Computed values

fcc Ir Σ11 (113)[11̄0] symmetric tilt grain boundary containing O solute, solute at the Ir site with the most free volume, 1 atom per 0.86 nm² by r2SCAN meta-GGA (remark: this method missed its lab check; the solute relaxes over 1 Å off that site) → segregation energy from a substitutional site in bulk Ir (negative if bound) -0.21 eV